DFT results

crystal, system, theory, remark, result
polar orthorhombic (Pca21) ZrO₂ with C on 6.25% of the cation sites, "stress-free, one quasi-random Zr30C2O64 cell, uniform polarization reversal through the tetragonal structure", HSE06 on r2SCAN+rVV10 geometries, the tetragonal structure is distorted, theoretical E_gap (at the transition state) 5.5 eV
anatase TiO₂ co-doped with 2 Sc and 1 Mo on Ti sites per 16 formula units, "lowest arrangement found, stress-free, space group P-4m2", DFT (LDA), not checked against measurements, theoretical E_gap 2.1 eV
"tetragonal P42/nmc phase of Hf₀.₅Zr₀.₅O₂ with Sc on 6.25% of the cation sublattice, 1.56% of O sites vacant for charge compensation and a further 1.56% vacant without compensation", "stress-free, one quasi-random Hf15Zr15Sc2O62 cell", DFT-r2SCAN, "not checked against measurements; the tetragonal cell is distorted, and is tetragonal only on average", theoretical E_gap (counting any defect levels) 1.5 eV
oxygen-deficient Ba-doped rutile TiO₂ (1 Ti-site Ba and 1 O vacancy in 16 f.u.), "lowest arrangement found, stress-free, space group P1", DD-PBE0 on r2SCAN+rVV10 geometries, not checked against measurements; the rutile cell is partly reconstructed; the rutile cell can't hold a distortion that may lower it, theoretical E_gap 3.6 eV